Computed values

compound	space group	system	method	remark	result
SiO₂ glass of ordinary density modelled by the bond-switching method	-	one CO molecule, at the bottleneck of one simulation cell, in a ring of 10 Si and 10 O, centered 2.5 Å from the nearest atom of the unperturbed glass, shortest O–O contact 2.68 Å	rev-vdW-DF2 on r2SCAN+rVV10 geometries	not checked against measurements; the glass is a bond-switching model	barrier to permeation (highest point of the easiest path through the glass, relative to the free gas) 0.34 eV; barrier to diffusion (highest point of the easiest path through the glass, relative to the lowest site) 0.65 eV
monoclinic hafnia	-	Cd_Hf defect, spin magnetic moments of 2 and 1 μB in charge states +2 and +1, respectively	hybrid DFT (HSE06)	the same atoms are lower as another defect; the host also self-traps holes; such energies were too low in their lab check	vertical photoionization energy (hole release from charge +2) 1.34 eV
gaseous OsF4	-	name: osmium tetrafluoride	ωB97M-V//ωB97X-D3(BJ)	a ground state's spin is unsure	change in the cation's energy on relaxing from the neutral's geometry -0.42 eV; change in the anion's energy on relaxing from the neutral's geometry -0.10 eV
rutile TiO2 with 1 Sn for Ti in 8 formula units	-	(110) film clamped to the lattice of MoO2, space group Cm, the ideal rutile cell's axes a ≤ b	DFT (PBEsol)	not checked against measurements; the cell is polar, so this may be a frozen ferroelectric's response; undoped rutile TiO2 comes out much too soft; includes local shifts around the defects	ionic polarization from formal charges 7.0 μC/cm²
1H-WS₂ monolayer, free-standing, with two side-by-side S vacancies in the upper S plane and one Cu atom	-	at the top of the penetration barrier	r2SCAN+rVV10	-	deformation energy of the sheet 5.08 eV
SiO2 on Si0.75Ge0.25(110) strained to Si	-	Si dangling bond (backed by three Si, a centre of the Pb family) near the interface, 0.7 Å into the Si0.75Ge0.25 from interface 2, total charge 0, reaction: Si• + H2 → Si-H + H	r2SCAN+rVV10	one path at one site in one model; the released atom ends up bonded, not free; the same calculation in HSE06 missed its lab check	energy of the initial state relative to the neutral dangling bond alone and H2 in the gas 0.37 eV; energy of the transition state relative to the neutral dangling bond alone and H2 in the gas 1.38 eV; energy of the final state relative to the neutral dangling bond alone and H2 in the gas 0.78 eV; reaction energy from separated reactants to separated products 1.27 eV
amorphous In-Ga-Zn oxide (In:Ga:Zn = 10:1:1)	-	O atom (bonded to 4 In at 2.12 to 2.38 Å), defect-free, quenched sample 1	DFT (r2SCAN)	such values missed their lab check; a learned potential made the glass	quadrupole coupling C_Q of ¹⁷O 3.55 MHz; field-gradient asymmetry η 0.09
Si_Hf point defect in Pca21-HfO₂, located at the 90° domain wall (head-to-tail configuration, wall plane (011))	-	b↔c twin, operation (a,c,b), charge state 0, defect at (0.5, 0.5, 0) in the nonpolar parent cell, one defect per 74 Å² of domain wall	LDA on r2SCAN+rVV10 geometries	not checked against measurements	size of its energy difference between the two domains 0.029 eV
gaseous Hf(MeCp)	-	name: (methylcyclopentadienyl)hafnium	ωB97X-D3(BJ)	-	Hirshfeld charge on the Hf atom 0.08 e; Hirshfeld charge on the methylcyclopentadienyl ligand -0.08 e; Hirshfeld spin population on the Hf atom 0.82; Hirshfeld spin population on the methylcyclopentadienyl ligand 0.18
nickel monoaluminide	#221	substitutional Ru on the Ni sublattice at an anti-phase boundary on (112), displacement vector 1/2[111̄]	PBEsol on r2SCAN geometries	not checked against measurements	segregation energy (on the site nearest the fault plane, negative if bound) 0.080 eV; segregation energy (on the lowest site near the fault, negative if bound) -0.075 eV
gas-phase dissociative ionization e⁻ + Mo(NtBu)2Cl → Mo(NtBu)2⁺ + Cl + 2 e⁻	-	-	ωB97M-V//ωB97X-D3(BJ)	not checked against measurements	thermochemical threshold energy at 0 K 11.01 eV
bare Cu(111)	-	reaction tBuCOOH → C5H9O2* + H* (by C-H scission; tBuCOOH = pivalic acid), 0.88 nm² cell	RPBE//r2SCAN+rVV10	r2SCAN+rVV10 missed its lab check on barriers	activation barrier (from the adsorbed state) 2.14 eV; transition-state energy (relative to the separated reactants) 2.41 eV
gas-phase reaction SbMe2(NHtBu) → SbMe2 + NHtBu	-	-	a collision-limit estimate on ωB97M-V//PBE0-D3(BJ)	not checked against measurements	log10 of an upper bound on the high-pressure rate constant in s⁻¹ (200 °C) -7.9; log10 of an upper bound on the high-pressure rate constant in s⁻¹ (300 °C) -3.1; log10 of an upper bound on the high-pressure rate constant in s⁻¹ (400 °C) 0.2
Sn-doped SrTiO₃ perovskite (1 Sn replacing Ti per 8 f.u.)	-	stress-free, space group R3, pseudocubic axes a ≤ b ≤ c, single domain at 0 K and fixed strain	DFT (PBEsol)	the same calculation in r2SCAN+rVV10 missed its lab check; the cell is polar, so this may be a frozen ferroelectric's response; omits the quantum motion that keeps real SrTiO3 non-polar	mean static permittivity 117; static permittivity along a 117; static permittivity along b 117; static permittivity along c 117
bare (111)-oriented Cu₂O surface	-	ordered monolayer of the sulfonic acid C10H5F17O3S (R-SO3H → RSO3* + H*, R = 1H,1H,2H,2H-perfluorodecyl, H* on a surface anion), packing density 1.61 molecules/nm², 1 per supercell	rev-vdW-DF2	this kind of calculation missed its lab check; such tilts were far too large; a non-stoichiometric surface may be more stable; includes a rearrangement of the surface	tilt of the tails from the surface normal 68 degrees
tungsten	#229	Y substituting for W at the unstable stacking fault for 1/2[11̄1] slip on (110)	RPBE on r2SCAN geometries	not checked against measurements	segregation energy (on the site nearest the fault plane, negative if bound) -0.733 eV
gaseous MoMeCl	-	name: chloro(methyl)molybdenum	ωB97M-V//ωB97X-D3(BJ)	-	Mo 4d share of the orbital emptied by vertical ionization 54 %; Mo 5s share of the orbital emptied by vertical ionization 31 %; Cl 3p share of the orbital emptied by vertical ionization 7 %; root-mean-square radius of the orbital emptied by vertical ionization 1.6 Å
isolated neutral Ne–Nb diatomic system	-	state: lowest found, ratio: interaction energy / unscreened nuclear repulsion energy	scalar-relativistic r2SCAN	not checked against measurements	screening function (0.2 Å apart) 0.265; screening function (0.25 Å apart) 0.206; screening function (0.3 Å apart) 0.162; screening function (0.35 Å apart) 0.128; screening function (0.4 Å apart) 0.104; screening function (0.45 Å apart) 0.0860
LiBi	P4/mmm	-	r2SCAN + Boltzmann transport with electron-phonon scattering	this method missed its lab check on Hall coefficients for a constant mean free path; so anisotropic that a polycrystal's value can lie far from the mean	ordinary weak-field Hall coefficient at 295 K (negative if electron-like) (field along a) 1.77 ×10⁻¹⁰ m³/C; ordinary weak-field Hall coefficient at 295 K (negative if electron-like) (field along c) -0.091 ×10⁻¹⁰ m³/C; ordinary weak-field Hall coefficient at 295 K (negative if electron-like) (averaged over directions) 1.15 ×10⁻¹⁰ m³/C; phonon-limited Hall mobility at 295 K (from the means over directions) 9.5 cm²/(V s)
cyclo[CH(O)CHCHCHCHCH]* + O* → cyclo[CCHCH(O)CHCHCH]* + OH* on Ru(101̄5)	-	-	r2SCAN+rVV10//rev-vdW-DF2	not checked against measurements	reaction energy (each species adsorbed separately) 0.37 eV
amorphous Si3N4 with 4.3 NH2 and 4.3 NH per nm²	-	reaction BuCCH → C6H10* (in which the surface's Si-N bond parts; BuCCH = 1-hexyne), 1.16 nm² cell, gas at 10 Pa	transition-state theory on optB88-vdW//r2SCAN+rVV10	r2SCAN+rVV10 missed its lab check on sticking probabilities; its edge-sharing tetrahedra may be unusually reactive; one patch of a glass that a learned potential made; the slab has a lower form; with estimated vibrations	log10 of the rate constant of the reaction from the adsorbed state in s⁻¹ (250 °C) -10.2
nitrogen-deficient layered hexagonal GaN (no buckling allowed) with Be at a cation fraction of 12.5% compensated by vacancies at 4.17% of the nitrogen positions	-	fully relaxed, single Ga₄₂Be₆N₄₆ SQS	r2SCAN+rVV10	-	effective coordination number of Ga 3.6; mean bond length of Ga 1.939 Å; effective coordination number of Be 2.5; mean bond length of Be 1.665 Å; effective coordination number of N 3.3; mean bond length of N 1.884 Å
otherwise pristine Si(001)-2×1 surface except for one C atom located just underneath the site	-	reaction SiH2Cl* → SiHCl* + H* (decomposition of an adsorbed fragment; the group's H moves to a surface Si atom that is three or more bonds from its site, and its Si atom bonds to a surface Si atom that is two bonds from its site) at the two atoms of one dimer (Si-SiH2Cl and Si-Cl), cell cross-section 2.36 nm² parallel to the surface	RPBE//r2SCAN+rVV10	r2SCAN+rVV10 missed its lab check on barriers; other bonds change too	reverse barrier 2.09 eV
amorphous InGaZnO4 (cooled at 270 K/ps)	-	In atom (bonded to 5 O at 2.09 to 2.13 Å), defect-free, quenched sample 7	HSE06 on r2SCAN geometries	such values missed their lab check, which had only other elements; a learned potential made the glass	quadrupole coupling C_Q of ¹¹⁵In 260 MHz